DFT results

When Pb(SO3)2 [No. 205] (no spin) is calculated with HSE06, the atomic volume is 15 Å^3/atom.
We ran r2SCAN on KBaAu2Sb2 [P-3m1] and found that its atomic volume is 32 Å^3/atom.
We ran r2SCAN on Pd2HfGa [P63/mmc] and found that its atomic volume is 17 Å^3/atom.
We ran r2SCAN+rVV10 on KZr2Te6 [No. 38] and found that its atomic volume is 31 Å^3/atom.
We ran r2SCAN on LaPdCuSi2 [No. 119] and found that its atomic volume is 18 Å^3/atom.
When ordered In0.875Al0.125As [No. 216] is calculated with HSE06+D3, the atomic volume is 27 Å^3/atom.
When In2AsTe3 [No. 71] is calculated with r2SCAN+rVV10, the atomic volume is 28 Å^3/atom.
We ran r2SCAN+rVV10 on ZrTaN [No. 129] and found that its atomic volume is 14 Å^3/atom.